r2SCAN-D4//ωB97X-D3(BJ) gives the gas-phase dissociation SnMe(NH2)2 → SnMe(NH2) + NH2 (remark: not checked against measurements) a bond dissociation energy (BDE) at 0 K of 1.63 eV.
B2GP-PLYP-D3(BJ)//ωB97X-D3(BJ) gives the gas-phase dissociation InF3(OMe2) → InF3 + Me2O (remark: not checked against measurements) a bond dissociation energy (BDE) at 0 K of 1.25 eV.
PBE0-D3(BJ)//ωB97X-D3(BJ) gives the gas-phase dissociation SnCl3(OPh) → SnCl3 + OPh (remark: not checked against measurements) a bond dissociation energy (BDE) at 0 K of 2.17 eV.
r2SCAN-D4//ωB97X-D3(BJ) gives the dissociation of OsOF3 into OsF3 and O in the gas phase (remark: not checked against measurements) a bond dissociation energy (BDE) at 0 K of 5.78 eV.
ωB97M-V//ωB97X-D3(BJ) gives the gas-phase dissociation tBuNH2 → NHtBu + H (parent molecule: tert-butylamine) (remark: not checked against measurements) a bond dissociation energy (BDE) at 0 K of 4.25 eV.
ωB97M-V//ωB97X-D3(BJ) gives the gas-phase dissociation Zr(NEtMe)2 → Zr(NEtMe) + NEtMe (remark: not checked against measurements; a ground state's spin is unsure; spin-contaminated) a bond dissociation energy (BDE) at 0 K of 3.78 eV.
B2GP-PLYP-D3(BJ)//ωB97X-D3(BJ) predicts that the gas-phase dissociation CrO2H(OiPr) → CrO2H + OiPr (remark: not checked against measurements; the double hybrid and the other functionals disagree; spin-contaminated) has a bond dissociation energy (BDE) at 0 K of 6.30 eV.
r2SCAN-D4//ωB97X-D3(BJ) gives the gas-phase dissociation Y(tBu)Cl2 → YCl2 + tBu (remark: not checked against measurements) a bond dissociation energy (BDE) at 0 K of 2.32 eV.
r2SCAN-D4//ωB97X-D3(BJ) predicts that the dissociation of CBrI into CBr and I in the gas phase (remark: not checked against measurements) has a bond dissociation energy (BDE) at 0 K of 2.10 eV.
PBE0-D3(BJ)//ωB97X-D3(BJ) predicts that the gas-phase dissociation ZnF(OH) → ZnF + OH (remark: not checked against measurements) has a bond dissociation energy (BDE) at 0 K of 3.97 eV.
PBE0-D3(BJ)//ωB97X-D3(BJ) predicts that Te–OH bond cleavage in gas-phase Te(OH) (remark: not checked against measurements) has a bond dissociation energy (BDE) at 0 K of 2.59 eV.
CCSD(T)//ωB97X-D3(BJ) gives the dissociation of TeO2F into TeOF and O in the gas phase (remark: not checked against measurements) a bond dissociation energy (BDE) at 0 K of 2.51 eV.